Simulation summary

As measured, undoped Li2ZnGeS4 (β, monoclinic, Pc) has a band gap of 3.49 eV. SOGGA predicts that a Si atom occupying a Ge lattice site in Li2ZnGeS4 [Pc, no. 7] (1 in 8) has a calculated max. energy gap near E_F of 2.767 eV and a calculated occupied-unoccupied gap of 2.767 eV. PBEsol+D3(BJ) gives an isolated sheet of Sn2Ge2S3Se5 [Pm, no. 6] (3 layers) (remark: doubtful) a conduction band minimum below the vacuum level of 5.76 eV. DFT-PBEsol predicts that a neutral Si vacancy (site 1 of 5) in Ge10Si5C [P1] (32-atom cell, from the pure elements) (remark: doubtful: it relaxed to a cell whose proportions differ from the given one's by over 8%) has a formation energy E_f of 2.21 eV. r2SCAN+rVV10 predicts that PbCdSe2 [R3m, no. 160] has a unit-cell parameter a of 4.210 Å and a c lattice constant of 23.31 Å.